r²SCAN+rVV10 predicts that AgMnInTe3 [Cm, No. 8] has a phonon free energy Fph(50 K) of 18 meV atom⁻¹, a phonon free energy Fph(100 K) of 10 meV atom⁻¹, a phonon free energy Fph(200 K) of -20 meV atom⁻¹, a phonon free energy Fph(298 K) of -63 meV atom⁻¹, a phonon free energy Fph(600 K) of -237 meV atom⁻¹ and a phonon free energy Fph(1000 K) of -527 meV atom⁻¹.